{"compound": "Al1 C2 Hf4 Sn1", "space_group": "P-6m2, no. 187", "method": "r2SCAN+SOC", "formation energy [eV/atom]": -0.83}
{"compound": "La2 O6 Si1 Zn1", "space_group": "R-3, no. 148", "method": "MACE-MPA-0 (machine-learned potential)", "formation energy [eV/atom]": -3.00}
{"compound": "Au2 Cd1 Si1 Te4", "space_group": "I-42m, no. 121", "method": "HSE06 hybrid DFT", "formation energy [eV/atom]": -0.20}
{"compound": "CdCN2", "space_group": "R-3m", "method": "DFT-LDA", "formation energy [eV/atom]": -0.06}
{"compound": "Rh3 Sb1", "space_group": "Pm-3m, no. 221", "method": "PET-OMat-S (machine-learned potential)", "formation energy [eV/atom]": -0.25}
{"compound": "Br4 K1 Na1 Tl2", "space_group": "Cmmm, no. 65", "method": "DFT (PBEsol)", "formation energy [eV/atom]": -1.31}
{"compound": "Bi1 Cs1 H1 Y1", "space_group": "P3m1, no. 156", "method": "HSE06 hybrid DFT", "formation energy [eV/atom]": -0.56}
{"compound": "hafnium diantimonide (HfSb2)", "space_group": "P4/nmm, no. 129", "method": "r2SCAN meta-GGA", "formation energy [eV/atom]": -0.40}
{"compound": "Ba2SrLaO4", "space_group": "C2/m", "method": "SOGGA", "formation energy [eV/atom]": -2.73}
{"compound": "Ir1 Mn1 Pt1 V1", "space_group": "Pmmm, no. 47", "method": "r2SCAN-L", "remark": "doubtful", "formation energy [eV/atom]": -0.48}
{"compound": "Fr2 I6 Mg1 Zn1", "space_group": "P-3m1, no. 164", "method": "SCAN", "formation energy [eV/atom]": -1.37}
{"compound": "Cd5Se2Te3", "space_group": "R3m", "method": "AM05", "formation energy [eV/atom]": -0.42}